Simulation summary

palladium disulfide (space group R-3m, No. 166) | HSE06+D3 | enthalpy of formation: -0.2 eV per atom [lab value: PdS2 (Pbca): formation enthalpy -78.211 kJ/mol (298 K)]
Tl2Sb2O(PO4)2 (space group P2_1/c, No. 14) | r²SCAN | density ρ: 5.24 g/cm³ | formation energy with respect to competing phases: 18 meV/atom | cohesion energy: 4.59 eV per atom